Computed values

| compound | space group | system | theory | result |
|---|---|---|---|---|
| MoSeTe | R3m | -1.5% isotropic strain within the (0001) plane | HSE12 | computed direct band gap 2.072 eV |
| ordered Ba₁.₅Sr₀.₅Ag₂Se₃ | Cm | -1% isotropic strain within the (100) plane | HSE06 | computed direct band gap 1.982 eV; elastic strain energy 1.395 meV atom⁻¹; mean in-plane stress (negative in compression) -0.819 GPa |
| RbKCaSnO₄ | P2/m | -3% isotropic strain within the (001) plane | HISS | computed direct band gap 4.977 eV |
| CaMgSe₂ | R3̄m | constrained to the CaMgS₂ lattice | HSE06 | computed direct band gap 4.280 eV |